Calculated properties

BaTiSi$_3$O$_9$(0001)/CsAu(110) was studied in r²SCAN+rVV10, where its interface separation energy equals 0.32 J m⁻².

Within r2SCAN, the 193Ir Mössbauer resonance in Ir$_2$Rh$_3$Ni$_4$ (space group C2/m) is found to have a quadrupole splitting (QS) at the Ir site of 0.74 mm/s, an iridium electric field gradient (V$_{zz}$) of 4.74 ×10²¹ V/m² and an asymmetry parameter η of the Ir EFG tensor of 0.27.

Within r2SCAN, a-Fe-B-Ta (21 at.% B and 5 at.% Ta, balance Fe) (remark: a learned potential made the glass; the density missed its lab check) is found to have a Young's modulus E of 165.804 GPa, a mean coordination by solid-angle shells of 12.110 and a mean bond length by solid-angle shells of 2.482 Å.

Pt$_4$CeCa (space group F$\bar{4}$3m) was studied in r2SCAN, where its b* coordinate in CIELAB colour space equals 2 and its C*$_{ab}$ equals 4.